Simulation summary

| crystal | symmetry | case | theory | remark | result |
|---|---|---|---|---|---|
| ilmenite-type MgSiO₃ | - | (0001) surface plane, 18.3 Å film | rigid-ion Morse (force field) | - | surface energy per unit area 1.5 J/m² |
| MgZn₂O₃ | R3, No. 146 | V_O⁰ (site 1 of 4), 24-atom cell, from the pure elements | PBE+D3(BJ) | doubtful: it includes the strain energy of another functional's geometry | formation energy 4.1 eV |
| CdZn2Se3 | P3m1 | (11-20) surface, 4.0 Å film | HSE06@PBE | - | electron affinity (EA) 3.2 eV |
| Sb₄SeTe₅ | - | V_Sb⁰ (next to 1 Se and 5 Te) in a sheet, 20-atom cell, from the pure elements | PBEsol+D3(BJ) | doubtful | formation energy 1.8 eV |